Calculated properties

TiN(111)/Hf0.5Zr0.5O2 (orthorhombic)/TiN(111) + 5.6 O/nm², O atom (bonded to 2 Hf at 2.10 to 2.29 Å and 3 Ti at 2.14 to 2.40 Å; 3.3 Å from the defect's centre; 1.5 Å outside the electrode's outer plane that the polarization points towards) at F on O's site (3.8 Å into the orthorhombic Hf0.5Zr0.5O2 from the electrode's outer plane that the polarization points towards) in a stack | LAK ΔSCF on r²SCAN geometries (remark: atoms' shifts narrowly missed their lab check; one small model of the interface; the oxide has a head-to-head domain wall; the oxide's binding energies are probably too high) | core-level O 1s binding energy (from the Fermi level, calibrated to one measured line) 532.01 eV
diamond cubic silicon, Se–In defect pair (Se_{Si}–In_{Si}), in its lowest form at each charge | DFT-r2SCAN | transition level above valence band (+1/0) 0.60 eV | pressure coefficient of the transition level's height above the valence band (+1/0) -5 meV/GPa | pressure coefficient of the transition level's depth below the conduction band (+1/0) -12 meV/GPa
orthorhombic (Pca2_1) Hf0.5Zr0.5O2(001) ferroelectric capacitor with O-terminated IrO2(100) electrodes at zero bias, 8 cation planes thick, ordered alloy, rutile IrO2 strained to fit the film, abrupt single-domain model, polarization counted from cubic fluorite, with 1/2 O added and 1/2 H added for each outermost cation at its top interface, at the top electrode | RPBE on r²SCAN+rVV10 geometries (remark: the same calculation in r2SCAN+rVV10 missed its lab check; sensitive to spin; includes any change in the interface's bonding) | change in the electron barrier on polarization switching (pointing away from the electrode minus toward it) 0.08 eV
amorphous InGaO_x (In/Ga = 3/1), O atom (bonded to 2 In and 2 Ga; 2.44 Å from the defect) at an O vacancy holding two H (charge 0; as two H on metals; the missing O was bonded to 3 In and 1 Ga; nearest metals In at 2.1 Å, Ga at 2.2 Å, In at 2.3 Å, In at 2.4 Å and In at 3.3 Å) | DFT-r2SCAN (remark: not checked against measurements; a learned potential made the glass; with the core hole its sign may differ) | initial-state O 1s binding-energy shift (relative to its element's mean in the defect-free film) -0.01 eV | initial-state O 1s binding-energy shift (relative to the same atom without the defect) 0.07 eV
MgZn7Se8 (F-43m), Re on Mg's site, an ordered alloy | r²SCAN with HSE06 band edges (remark: a further charge may be stable; a charge may not be stable) | highest stable charge 3 e
Si–Sb bond rupture of SiF3–SbH2, a Si:Sb cluster model, by water-solvated OH⁻, 3 further explicit waters, etchant at 1 mol/L, associative path | LC-ωPBE-D3(BJ)/SMD//B3LYP-D4 (remark: this method missed its lab check; in ωB97M-V/SMD it lies below a neighboring minimum, so is no barrier from that side) | Gibbs energy of the third transition state relative to the separated reactants (H transfer, 25 °C) -36.5 kJ/mol
nitrogen vacancy near the Al2O3/GaN(0001) interface, 3.5 Å into the GaN from interface 2, the N face, (000-1), of GaN against Al2O3, total charge +2, reaction: H in the N vacancy → the vacancy + H on a nearby anion | HSE06 + transition-state theory with a kT/h prefactor (remark: one path at one site in one model; not checked against measurements) | log10 of the zero-point-corrected forward rate per second (at 125 °C) -18.1 | log10 of the zero-point-corrected forward rate per second (at 400 °C) -5.2 | log10 of the zero-point-corrected reverse rate per second (at 125 °C) -2.3 | log10 of the zero-point-corrected reverse rate per second (at 400 °C) 4.2
a-Ta2O5 with 4.7 OH/nm², reaction O-H* + O-AlMe(OiPr)* → (O)2Al(OiPr)* + CH4 (later ligand exchange; following O-H* + AlMe2(OiPr) → O-AlMe(OiPr)* + CH4; the grafted Al is bonded to one O and one OH of the surface), 1.27 nm² cell | transition-state theory on HSE06-D3(BJ)//r²SCAN+rVV10 (remark: r2SCAN+rVV10 missed its lab check on barriers; may be largely strain; one patch of a glass that a learned potential made) | log10 of the rate constant of crossing the barrier in s⁻¹ (100 °C) 0.7 | log10 of the rate constant of crossing the barrier in s⁻¹ (200 °C) 3.2 | log10 of the rate constant of crossing the barrier in s⁻¹ (300 °C) 4.8 | log10 of the rate constant of crossing the barrier in s⁻¹ (400 °C) 5.9
cubic InP (indium phosphide) (F-43m, cubic), Si substituting for P at the P core of a 90° Shockley partial, Burgers vector 1/6⟨112⟩, line along ⟨110⟩, glide plane (111), core structure: glide set, with the double-period reconstruction, one defect per 16.7 Å of line | DFT-r2SCAN (remark: this method missed its lab check in Si; includes the potential of a charged line, which depends on the cell) | binding energy to the dislocation (positive if they attract, charge -1) 1.08 eV
NH-terminated TiN(111) (1 ML of NH on the sites of the next N layer), Si atom (in Cl3Si; bonded to 3 Cl, and to N of the surface) of the adsorbed product of the step N-H* + SiCl4 → N-SiCl3* + HCl, coverage 1.08 per nm² | PBEsol ΔSCF on r²SCAN+rVV10 geometries (remark: its lab check passed, but had no case like this; an idealized termination; the product may have lower forms) | core-level Si 2p3/2 binding energy (from the Fermi level, calibrated to one measured line) 102.68 eV
the reaction Ru(hfac)2(CO)2* → Ru(hfac)2(CO)* + CO* on Ru(0001) precovered with 12.6 Si per nm², 1.59 nm² cell, hfac: hexafluoroacetylacetonate | harmonic transition-state theory on RPBE//rev-vdW-DF2 (remark: the layer has a lower arrangement that the search missed; the surface itself rearranges; the search may have missed a lower arrangement of the layer; may be too fast, as any rise to the separated fragments isn't counted) | log10 of the reaction probability per collision from the gas (300 °C) -27.4
monoclinic arsenic triselenide (P21/c, monoclinic), Co interstitial defect (Co_{i}) | DD-RSH-CAM (remark: a lower state may be missing; this method missed its lab check) | highest stable charge 2 e | lowest stable charge -1 e
H interstitial in an amorphous In-Sn mixed oxide (In:Sn = 5:1 by moles of metal), charge +1, as a hydroxyl whose O is bonded to In at 2.12 Å, In at 2.19 Å, In at 2.63 Å, with the next O 1.51 Å from H | DFT-r2SCAN (remark: a learned potential made the glass; this method's wavenumbers just missed their lab check) | harmonic O-H stretch wavenumber 2607 cm-1 | O-H bond length 1.021 Å | Bader charge of H 0.63 e
Si_N-doped cubic BN (F-43m) at 6.25% N-site occupancy (5.3×10^21 cm^-3), periodic array of neutral dopants, at the undoped r2SCAN lattice, site symmetry -43m, no spin-orbit coupling | HSE06 on r²SCAN geometries (remark: not checked against measurements; another form is close in energy, and other methods may prefer it; its carriers are neither clearly free nor bound) | shift of the conduction band edge on doping (aligned at the host's cores) 0.021 eV | spectral weight kept by the conduction band edge 95 % | share of the conduction band edge on Si 8.1 %
oxidation of the Si–Ge bond in the SiGe cluster model SiH2(GeH3)-GeH3 by HO2⁻ in water, no further explicit waters, etchant at 1 mol/L, an alternative to the lowest path found, multistep oxidation | LC-ωPBE-D3(BJ)/SMD//B3LYP-D4 (remark: this method missed its lab check; rough, as a constrained structure stands in for a saddle; with so few waters the barrier may be far off; ωB97M-V's barriers for Ge and SiGe are far above those from measured etch rates) | Gibbs energy barrier at 25 °C (largest rise from the reactants or any minimum reached first) 68.4 kJ/mol
solid Y(bipy)(hfac)3, molecular crystal, space group P21/c, 8 formula units per primitive cell, hypothetical packing copied from the Dy analogue, an ordered model of a disordered crystal | r²SCAN-D4//rev-vdW-DF2 (remark: the same calculation in rev-vdW-DF2 missed its lab check on differences between like compounds) | static sublimation energy (no vibrations) 160.7 kJ/mol | sublimation enthalpy at 298 K (estimated as the static energy minus 2RT) 155.7 kJ/mol | D4 dispersion part of the static sublimation energy 104.1 kJ/mol
cubic W (tungsten) (Im-3m, cubic), random substitution of tungsten by antimony, 12.0 per 100 lattice sites, atoms at rest, averaged over directions | PBEsol + Kubo-Greenwood (remark: spin-orbit coupling, which is left out, would probably raise it) | residual resistivity 113 μΩ cm | residual resistivity per defect concentration 9.4 μΩ cm per % of sites
amorphous GaZnO_x (Ga/Zn = 1/1), O atom (bonded to 1 Ga and 2 Zn; 3.15 Å from the defect) at an O vacancy (charge 0; the missing O was bonded to 2 Ga and 1 Zn; nearest metals Zn at 1.4 Å, Ga at 1.7 Å, Ga at 3.0 Å, Ga at 3.1 Å and Ga at 3.4 Å) | DFT-r2SCAN (remark: such values missed their lab check; a learned potential made the glass; the sign means little, as η is near 1) | quadrupole coupling C_Q of ¹⁷O -3.88 MHz | field-gradient asymmetry η 0.93
nitrogen vacancy near the SiO2/GaN(1-100) interface, 1.7 Å into the GaN from interface 1, at a site bonded to 4 Ga | TASK (remark: one site in one model; a metastable level in HSE06; includes a wider rearrangement of the stack; the same calculation in HSE06 missed its lab check) | transition level above valence band of GaN (0/-1) 2.72 eV
clean GaN(10-10) surface, O atom (in O4Ru; bonded to Ru, and to N of the surface) of reacted RuO4 (split into O3Ru (on Ga and N) and O (on Ga)), coverage 1.01 per nm² | PBEsol ΔSCF on r²SCAN+rVV10 geometries (remark: not checked against measurements; other products may be lower; less sure, as electrons probably drifted into a level that the hole pulls down) | core-level O 1s binding-energy shift (relative to O bonded to Ru in gaseous RuO4) -1.89 eV
orthorhombic (Pca2_1) ZrO2(001) ferroelectric capacitor with Ti-terminated TiN(111) electrodes at zero bias, 8 cation planes thick, rock-salt TiN strained to fit the film, abrupt single-domain model, polarization counted from cubic fluorite, with 1/2 F added for each outermost cation at its top interface, polarized away from the top interface | PBEsol on r²SCAN+rVV10 geometries (remark: not checked against measurements; a band edge is near the Fermi level in r2SCAN+rVV10, so carriers may spill into the film; electrons in the film probably pin an interface's barrier; a band edge is near the Fermi level in r2SCAN+rVV10, so carriers may spill into the film in the reference capacitor; electrons in the film probably pin an interface's barrier in the reference capacitor) | shift of the top interface's electron barrier from the stoichiometric interface's -0.07 eV
SiO2 on 4H-SiC(11-20), added Si atom (bonded to 4 Si at 2.15 to 2.17 Å; 3.7 Å into the 4H-SiC from the interface) at Si on C's site (charge 0; 3.7 Å into the 4H-SiC from the interface) in a stack | HSE06 ΔSCF (remark: atoms' shifts narrowly missed their lab check; one small model of the interface; the frozen core made Si's shifts 12% too large in test molecules) | core-level Si 2p binding-energy shift (relative to the mean line inside the 4H-SiC without the defect) -3.00 eV
cubic ZrN (zirconium nitride) (Fm-3m, cubic), Ga in solid solution, rich limits set by the pure elements or spontaneous vacancies, ignoring other compounds | DFT-r2SCAN (remark: not checked against measurements) | equilibrium activation energy of diffusion as an interstitial, from its most stable site (Zr-rich) 8.06 eV | equilibrium activation energy of diffusion as an interstitial, from its most stable site (N-rich) 9.17 eV
α-AlF3(01-12) with one added AlF3 unit, reaction Al* + 3 F* + CH3COOH(g) → AlF2(CH3COO)(g) + HF(g) at the added Al atom (originally bonded to 5 F), 1.92 nm² cell | rev-vdW-DF2//r²SCAN+rVV10 (remark: r2SCAN+rVV10 missed its lab check on which materials etch) | overall reaction energy per atom removed 2.44 eV
bare Ga2O3(010) in its β phase, ordered monolayer of the alcohol C8H18O (R-OH → RO* + H*, R = octyl, H* on a surface anion), 1.46 molecules per nm², 1 per cell | rev-vdW-DF2 (remark: not checked against measurements; the uncoated surface has a lower, rebuilt form; includes a rearrangement of the surface) | reaction energy per molecule (from the uncoated surface and the gas, negative if favourable) -3.10 eV | reaction energy per area (from the uncoated surface and the gas, negative if favourable) -4.5 eV/nm²
gas-phase oxidative-addition pathway from Ru(CO)3 + HF to RuHF(CO)3 | PBE0-D3(BJ)//ωB97X-D3(BJ) (remark: the same calculation in ωB97M-V missed its lab check on transition metals' reaction enthalpies) | reaction enthalpy at 298 K -131.2 kJ/mol
ferroelectric Pca2_1 ZrO2(001) film sandwiched between Mo(110) electrodes under short-circuit conditions, 8 cation planes thick, bcc Mo strained to fit the film, abrupt single-domain model, polarization counted from cubic fluorite, polarized from bottom to top, with one O moved from the film's outermost layer into the electrode at the bottom interface, one per 80 Å², neutral cell, planes counted from the interface that the polarization points away from | r²SCAN+rVV10 (remark: not checked against measurements) | out-of-plane polar cation-anion offset in cation plane 2 0.27 Å | out-of-plane polar cation-anion offset in cation plane 3 0.28 Å | out-of-plane polar cation-anion offset in cation plane 4 0.29 Å | out-of-plane polar cation-anion offset in cation plane 5 0.29 Å | out-of-plane polar cation-anion offset in cation plane 6 0.29 Å | out-of-plane polar cation-anion offset in cation plane 7 0.29 Å
amorphous Si40O70 cell representing SiOₓ at x = 1.75, reaction Si-O + HBr → Si-Br + H-O of one molecule with one Si-O bond, at one 1.65 Å bond picked for a low transition state, with the attacked Si bonded to 3 O and 1 Si, and the leaving O to 2 Si at an angle of 135° to the bond | rev-vdW-DF2 on r²SCAN+rVV10 geometries (remark: not checked against measurements; the glass is a bond-switching model) | energy of the molecule beside the bond before it reacts (relative to the free gas and the empty glass) -0.07 eV
amorphous Si2N2O with 1.7 NH2, 3.4 OH and 3.4 NH per nm², etch step (*N)(*O)2Si(NH2) + HF(g) + NH3(g) → (*N)(*O)2SiF + NH3(g) + NH3(g) (HF replacing NH2, with NH3 as the proton's relay), at the Si that starts bonded to O at 1.63, O at 1.64, N at 1.71 and N at 1.72 Å, whose 1.71 Å bond breaks, 1.18 nm² cell | HSE06-D3(BJ)//r²SCAN+rVV10 (remark: not checked against measurements; its edge-sharing tetrahedra may be unusually reactive; one patch of a glass that a learned potential made; one site of one small amorphous model; the surface is metastable, as it has a lower form) | reaction energy (from the separated reactants to the separated products) -0.82 eV | reaction energy (from the separated reactants to the adsorbed products, before desorption) -2.14 eV | desorption energy of both gaseous products 1.32 eV
gaseous Hf(SH), name: (sulfanyl)hafnium | r²SCAN-D4//ωB97X-D3(BJ) (remark: not checked against measurements; the neutral has a lower form; this method's vertical and adiabatic electronic energies are in an impossible order, so at least one is poor) | adiabatic electron affinity (the anion is rearranged) 2.89 eV
cassiterite (tin dioxide), Al–Al defect pair (Al_{Sn}–Al_{Sn}), in its lowest form at each charge | DD-r²SCAN (remark: the pair may not be bound; not checked against measurements) | transition level above valence band (-1/-2) 2.24 eV | pressure coefficient of the transition level's height above the valence band (-1/-2) 0 meV/GPa | pressure coefficient of the transition level's depth below the conduction band (-1/-2) 54 meV/GPa
zinc-blende ZnS (F-43m), Ag on Zn's site next to a vacancy of Zn, in its lowest form at each charge | DFT-HSE06 (remark: not checked against measurements) | relaxation volume (charge -2, Fermi level at the valence band top) 0.3 Å³ | relaxation volume (charge -2, Fermi level at the conduction band bottom) -20.0 Å³ | slope of the formation energy with tensile biaxial strain in the (001) plane (charge -2, Fermi level at the valence band top, minimum over orientations) -13 meV/% | slope of the formation energy with tensile biaxial strain in the (001) plane (charge -2, Fermi level at the valence band top, maximum over orientations) 22 meV/% | slope of the formation energy with tensile strain under uniaxial stress along [110] (charge -2, Fermi level at the valence band top, minimum over orientations) -10 meV/% | slope of the formation energy with tensile strain under uniaxial stress along [110] (charge -2, Fermi level at the valence band top, maximum over orientations) 32 meV/%